Simulation summary

Task: estimate the DFT (r2SCAN) result for Ge in Si(001) under −1% strain exposed to I at Δμ_I = −0.3 eV.
Answer: surface energy σ 0.658 J/m2, mean surface stress -0.531 N/m, distance from a phase boundary 0.66 eV and E$_{seg}$ -0.0224 eV

Task: estimate the r2SCAN result for Si in Ge(001) under −3% strain exposed to Bi at Δμ_Bi = −0.52 eV.
Answer: surface energy σ 0.922 J/m2, mean surface stress -0.793 N/m, distance from a phase boundary 0.13 eV and E$_{seg}$ 0.0970 eV

Q: What does LDA give for Bi in Ge(001) under −1.5% strain exposed to Sb at Δμ_Sb = −0.5 eV?
A: The surface energy σ is 0.903 J/m2, the surface-clearing potential is -0.665 eV, the distance from a phase boundary is 0.16 eV and the E$_{seg}$ is -1.91 eV.